First-principles data

α-Al2O3 (R-3c), C on O's site next to a vacancy of O, charge +1, spin 1/2, about C1 symmetry by HSE06 => net spin on all the Al atoms 0.09 electrons, net spin on all the C atoms 0.75 electrons, net spin on all the O atoms 0.16 electrons
wurtzite aluminum nitride (P6_3mc), substitutional As impurity at the N site, charge +3, spin 1/2, about C1 symmetry by DD-PBE0 on HSE06 geometries => net spin on all the Al atoms 0.15 electrons, net spin on all the As atoms 0.51 electrons, net spin on all the N atoms 0.34 electrons